Simulation summary

MgO (space group Fm-3m), Sr on Mg's site, neutral, 1e20 defects/cm³ by r2SCAN + T-matrix and Boltzmann transport (remark: this method missed its lab check) → reduction in lattice thermal conductivity at 300 K 27 %, defect-induced thermal resistivity at 300 K 6.9 m K/kW
indium gallium zinc oxide (space group R3m, #160), W(Zn), ordered approximant, 1e20 defects/cc, each with charge +4, excl. free-carrier scattering, directional avg. by r2SCAN + T-matrix and Boltzmann transport (remark: this method missed its lab check on dopants that give free carriers; the defect's scattering is probably a little low; the real, disordered material conducts heat much less well; probably a little high, from the phonon mesh) → reduction in lattice thermal conductivity at 300 K 39 %, defect-induced thermal resistivity at 300 K 26 m K/kW
indium phosphide, H(P), neutral, off-site H, vacancy–interstitial-like, defect concentration 1×10²⁰ cm⁻³ by HSE06 (partly with r2SCAN force constants) + T-matrix and Boltzmann transport (remark: the same calculation in r2SCAN missed its lab check) → reduction in lattice thermal conductivity at 300 K 74 %, defect-induced thermal resistivity at 300 K 40 m K/kW
4H-silicon carbide, Mo(Si), 4H, Si(k) site, neutral charge state, 2 unpaired electrons, defect concentration 1×10²⁰ cm⁻³, directionally averaged by r2SCAN + T-matrix and Boltzmann transport (remark: this method missed its lab check; leaves out scattering by the defect's spin or reorientation) → reduction in lattice thermal conductivity at 300 K 60 %, defect-induced thermal resistivity at 300 K 3.5 m K/kW
boron nitride (space group F-43m, #216), Be(B), -1 charge state, 1 × 10²⁰ defects per cm³, excluding phonon scattering by free carriers by r2SCAN + T-matrix and Boltzmann transport (remark: this method missed its lab check on dopants that give free carriers; the defect's scattering is probably a little low) → reduction in lattice thermal conductivity at 300 K 14 %, defect-induced thermal resistivity at 300 K 0.19 m K/kW
rutile SnO2 (space group P42/mnm), Ta on Sn's site, charge +1, no free-carrier scattering, 1e20 defects/cm³, averaged over directions by HSE06 (partly with r2SCAN force constants) + T-matrix and Boltzmann transport (remark: the same calculation in r2SCAN missed its lab check on dopants that give free carriers; the defect's scattering is probably a little low) → reduction in lattice thermal conductivity at 300 K 21 %, defect-induced thermal resistivity at 300 K 5.5 m K/kW
aluminum nitride, Ni(i), 1 × 10^20 defects per cm^3, each with charge +2 and 2 unpaired electrons, no scattering by free carriers, mean over crystal directions by PBEsol (partly with r2SCAN force constants) + T-matrix and Boltzmann transport (remark: the same calculation in r2SCAN missed its lab check on dopants that give free carriers; the defect's scattering is probably a little low; leaves out scattering by the defect's spin or reorientation) → reduction in lattice thermal conductivity at 300 K 56 %, defect-induced thermal resistivity at 300 K 4.1 m K/kW
beta-Ga2O3 (space group C2/m), vacancy on O's site, threefold (two octahedral Ga neighbors) O site, neutral, 1e20 defects/cm³, averaged over directions by PBEsol (partly with r2SCAN force constants) + T-matrix and Boltzmann transport (remark: the same calculation in r2SCAN missed its lab check; probably a little high, from the phonon mesh; a lower structure may have been missed; this charge state may not be the stable one) → reduction in lattice thermal conductivity at 300 K 21 %, defect-induced thermal resistivity at 300 K 15 m K/kW
c-indium oxide, F(O), +1 charge state, 1 × 10²⁰ defects per cm³, excluding phonon scattering by free carriers by HSE06 (partly with r2SCAN force constants) + T-matrix and Boltzmann transport (remark: the same calculation in r2SCAN missed its lab check on dopants that give free carriers; the defect's scattering is probably a little low; the change in the bonds probably reaches beyond the atoms calculated) → reduction in lattice thermal conductivity at 300 K 2.7 %, defect-induced thermal resistivity at 300 K 2.2 m K/kW
carbon (space group Fd-3m, #227), As(C), +1 charge state, 1 × 10²⁰ defects per cm³, excluding phonon scattering by free carriers by PBEsol (partly with r2SCAN force constants) + T-matrix and Boltzmann transport (remark: the same calculation in r2SCAN missed its lab check on dopants that give free carriers; from a small supercell, whose images affect the defect strongly) → reduction in lattice thermal conductivity at 300 K 74 %, defect-induced thermal resistivity at 300 K 1.3 m K/kW
gallium arsenide, Pd(Ga), -1 charge state, 1 × 10²⁰ defects per cm³, excluding phonon scattering by free carriers by HSE06 (partly with r2SCAN force constants) + T-matrix and Boltzmann transport (remark: the same calculation in r2SCAN missed its lab check on dopants that give free carriers; the defect's scattering is probably a little low; rough, as its electronic state depends on the k-points; rough, as an atom is too loosely held to be harmonic; the force constants are rough) → reduction in lattice thermal conductivity at 300 K 56 %, defect-induced thermal resistivity at 300 K 27 m K/kW
diamond cubic Si (space group Fd-3m), V on Si's site, charge -1, 2 unpaired electrons, no free-carrier scattering, 1e20 defects/cm³ by HSE06 (partly with r2SCAN force constants) + T-matrix and Boltzmann transport (remark: the same calculation in r2SCAN missed its lab check on dopants that give free carriers; leaves out scattering by the defect's spin or reorientation; from a small supercell, whose images affect the defect strongly) → reduction in lattice thermal conductivity at 300 K 50 %, defect-induced thermal resistivity at 300 K 5.7 m K/kW
alpha-Al2O3 (space group R-3c), Ga on Al's site, neutral, 1e20 defects/cm³, averaged over directions by HSE06 (partly with r2SCAN force constants) + T-matrix and Boltzmann transport (remark: the same calculation in r2SCAN missed its lab check) → reduction in lattice thermal conductivity at 300 K 14 %, defect-induced thermal resistivity at 300 K 4.4 m K/kW
cubic boron arsenide (space group F-43m, #216), arsenic monovacancy (V_As), +1 charge state, 1 × 10²⁰ defects per cm³, excluding phonon scattering by free carriers by HSE06 (partly with r2SCAN force constants) + T-matrix and Boltzmann transport (remark: the same calculation in r2SCAN missed its lab check on dopants that give free carriers; from a small supercell, whose images affect the defect strongly; a lower structure may have been missed; this charge state may not be the stable one) → reduction in lattice thermal conductivity at 300 K 94 %, defect-induced thermal resistivity at 300 K 9.5 m K/kW
zinc-blende GeSi (space group F-43m), Zn on Si's site, ordered model, charge -2, no free-carrier scattering, 1e20 defects/cm³ by HSE06 (partly with r2SCAN force constants) + T-matrix and Boltzmann transport (remark: the same calculation in r2SCAN missed its lab check on dopants that give free carriers; the real, disordered material conducts heat much less well) → reduction in lattice thermal conductivity at 300 K 55 %, defect-induced thermal resistivity at 300 K 9.2 m K/kW
germanium, Pb(Ge), neutral point defects, number density 1·10²⁰ cm⁻³ by r2SCAN + T-matrix and Boltzmann transport (remark: this method missed its lab check) → reduction in lattice thermal conductivity at 300 K 41 %, defect-induced thermal resistivity at 300 K 11 m K/kW
zinc blende aluminum phosphide (space group F-43m, #216), C(P), -1 charge state, 1 × 10²⁰ defects per cm³, excluding phonon scattering by free carriers by HSE06 (partly with r2SCAN force constants) + T-matrix and Boltzmann transport (remark: the same calculation in r2SCAN missed its lab check on dopants that give free carriers; the defect's scattering is probably a little low) → reduction in lattice thermal conductivity at 300 K 32 %, defect-induced thermal resistivity at 300 K 4.5 m K/kW
aluminum antimonide, B(Al), neutral point defects, number density 1·10²⁰ cm⁻³ by HSE06 (partly with r2SCAN force constants) + T-matrix and Boltzmann transport (remark: the same calculation in r2SCAN missed its lab check) → reduction in lattice thermal conductivity at 300 K 46 %, defect-induced thermal resistivity at 300 K 13 m K/kW
gallium phosphide, Al(Ga), neutral point defects, number density 1·10²⁰ cm⁻³ by r2SCAN + T-matrix and Boltzmann transport (remark: this method missed its lab check) → reduction in lattice thermal conductivity at 300 K 25 %, defect-induced thermal resistivity at 300 K 3.3 m K/kW
β-silicon nitride, Zn(Si), -2 charge state, 1 × 10²⁰ defects per cm³, excluding scattering by free carriers, isotropic average by PBEsol (partly with r2SCAN force constants) + T-matrix and Boltzmann transport (remark: the same calculation in r2SCAN missed its lab check on dopants that give free carriers; the defect's scattering is probably a little low; may not be converged in the phonon mesh; this method makes the pure crystal's conductivity far too high; a defect's relative effect may be much too large) → reduction in lattice thermal conductivity at 300 K 60 %
c-boron phosphide, Cl(P), +2 charge state, 1 × 10²⁰ defects per cm³, excluding phonon scattering by free carriers by HSE06 (partly with r2SCAN force constants) + T-matrix and Boltzmann transport (remark: the same calculation in r2SCAN missed its lab check on dopants that give free carriers; from a small supercell, whose images affect the defect strongly) → reduction in lattice thermal conductivity at 300 K 65 %, defect-induced thermal resistivity at 300 K 3.5 m K/kW
zinc oxide, Al(Zn), +1 charge state, 1 × 10²⁰ defects per cm³, excluding scattering by free carriers, isotropic average by PBEsol (partly with r2SCAN force constants) + T-matrix and Boltzmann transport (remark: the same calculation in r2SCAN missed its lab check on dopants that give free carriers; the defect's scattering is probably a little low) → reduction in lattice thermal conductivity at 300 K 16 %, defect-induced thermal resistivity at 300 K 4.2 m K/kW
monoclinic hafnium oxide, H(O), O_3c site, defect charge +1, N_def = 1×10²⁰ cm⁻³, scattering by carriers omitted, directional average by r2SCAN + T-matrix and Boltzmann transport (remark: this method missed its lab check on dopants that give free carriers; the defect's scattering is probably a little low; the host's anharmonic force constants fit less well than usual) → reduction in lattice thermal conductivity at 300 K 7.6 %, defect-induced thermal resistivity at 300 K 6.3 m K/kW
wurtzite beryllium oxide, Cl(O), +1 charge state, 1 × 10²⁰ defects per cm³, excluding scattering by free carriers, isotropic average by PBEsol (partly with r2SCAN force constants) + T-matrix and Boltzmann transport (remark: the same calculation in r2SCAN missed its lab check on dopants that give free carriers; the defect's scattering is probably a little low) → reduction in lattice thermal conductivity at 300 K 45 %, defect-induced thermal resistivity at 300 K 2.2 m K/kW